{"compound": "YMgGe", "space_group": "I4/mmm", "method": "r2SCAN", "field gradient Vzz (Ge) [×10²¹ V/m²]": 4.02, "field gradient's asymmetry (Ge)": 0.00, "quadrupole coupling size (Ge) [MHz]": 19.1, "highest NQR line (Ge) [MHz]": 3.18}
{"compound": "CsLiPuBr6", "space_group": "P-31c", "method": "r2SCAN+U", "quadrupole coupling size (Li) [MHz]": 0.0092, "highest NQR line (Li) [MHz]": 0.0046, "field gradient Vzz (Br) [×10²¹ V/m²]": 11.6, "field gradient's asymmetry (Br)": 0.60, "quadrupole coupling size (Br) [MHz]": 86.5, "highest NQR line (Br) [MHz]": 45.7}
{"compound": "KSr3BiO6", "space_group": "R-3c", "method": "r2SCAN", "energy of formation [eV per atom]": -2.27}
{"compound": "CsIn(HPO4)2", "space_group": "P2_1/c", "method": "r2SCAN", "field gradient Vzz (Cs) [×10²¹ V/m²]": 7.35, "field gradient's asymmetry (Cs)": 0.30, "quadrupole coupling size (Cs) [MHz]": 0.609, "highest NQR line (Cs) [MHz]": 0.129, "field gradient Vzz (In) [×10²¹ V/m²]": -2.84, "field gradient's asymmetry (In)": 0.36}